Simulation summary

According to r²SCAN molecular dynamics, the recoil ejection of HfF2 from the surface of rearranged form of bare monoclinic HfO2(001), then modified (O replaced by 2 F: 2.8 per nm²) (kick along the outward normal to the group HfF2 as a whole with ligands that it shared with its neighbours, which has 4 Hf-O and 2 F-Hf bonds to the surface and whose Hf lies 1.21 Å below the highest atom, 1.06 nm² cell at 0 K, one trajectory after a recoil of 21.6 eV, the departing fragment being the kicked atoms with any ligands that hung on them, less any that have broken away) has a rise of the departing fragment (at 113.37 fs) of 3.51 Å, a rise of the departing fragment (at 140.59 fs) of 4.04 Å, a rise of the departing fragment (at 169.65 fs) of 4.53 Å and a rise of the departing fragment (at 201.2 fs) of 5.01 Å.